DFT results

Br-doped stepped Ru(10-15) (one dopant atom on the Ru site 3.9 Å below the surface); rev-vdW-DF2; z(Br) − z(top atoms of clean surface): -4.07 angstrom; off-center displacement of Br: 0.21 angstrom; Br–Ru nearest-neighbour distance: 2.53 angstrom; net charge on bromine (Bader partitioning): -0.20 e; Δr_max (host atoms): 0.16 angstrom